Simulation summary

rhombohedral perovskite BiAlO3, (11-20)-oriented surface, film thickness 8.1 Å by DFT-PBEsol → CBM depth below vacuum 2.55 eV
triclinic ordered Hf0.5Zr0.5Br1.5Cl2.5 [P1] by optB88-vdW → volume per atom 29.1 Å³/atom
monoclinic ordered Zn0.5Cd0.5Te0.25Se0.5S0.25 [P2] by DFT-r2SCAN → ΔH_f -0.72 eV per atom
monoclinic ordered Ga0.25Al0.75Sb0.75As0.25 [Pm] by DFT-PBEsol → ΔH_f -0.16 eV per atom